crystal & system & functional & remark & ¹²⁵Te principal hyperfine coupling of smallest magnitude [MHz] & ¹²⁵Te hyperfine coupling, principal component of middle absolute value [MHz] & tellurium-125 hyperfine principal value, largest by magnitude [MHz] \\
\hline
c-silicon & tellurium on a lattice site adjacent to bismuth on a lattice site, charge 0, spin 1/2, about C3v symmetry, nucleus: Te with 3 Si at 2.57 to 2.58 Å and 1 Bi at 3.21 Å, part of the defect, 2.57 Å from the atom with the most spin & HSE06 & probably depends on the cell's size; the isotropic part lacks core polarization; in a test radical the isotropic part was over 25% off the all-electron value & -1952 & -1952 & -2114 \\